BaSi2 [P4332], Re substituting for Si, 1 in 16 by mBJ (remark: doubtful: the moment doesn't fit the electron count, so bands are partly filled on this k-mesh) → calculated widest gap near the Fermi level 0.312 eV, calculated gap between filled and empty levels 0.000 eV; vs measured: undoped BaSi2 (orthorhombic, BaSi2 type, Pnma): band gap 1.3 eV (300 K, indirect; one of two listed values)
BaO₈V₃ [P2₁/m, No. 11], Ga-for-vanadium substitution (site 3 of 3), substituted fraction x = 1/12 by r2SCAN → calculated widest gap near the Fermi level 0.707 eV, calculated gap between filled and empty levels 0.000 eV